Simulation summary

| Crystal | Symmetry | Method | Remark | ΔE_mix vs. Fm-3m Fe and Fm-3m Ni [meV/atom] |
|---|---|---|---|---|
| tetrataenite (FeNi) | - | MEAM (force field) | doubtful: the cell and its end members may not have kept one structure | -83.61 |
| L12 FeNi3 | Pm-3m | PBEsol | doubtful: the cell and its end members may not have kept one structure | -98.55 |